Simulation summary

Formula; Functional; Remark; 0 K thermochemical threshold energy [eV]
dissociative (e,2e) reaction of gas-phase TeOBr leading to neutral TeBr and the O⁺ ion; B2GP-PLYP-D3(BJ)//ωB97X-D3(BJ); not checked against measurements; 17.11